Crystal & Space group & Functional & Remark & E$_{mix}$ (ref. CuAlO$_{2}$ and CuYO$_{2}$, both R$\bar{3}$m) [meV atom⁻¹] \\
\hline
Cu3Y2AlO6 & C2/m & HSE06 & doubtful: the cell and its end members may not have kept one structure & 75.50 \\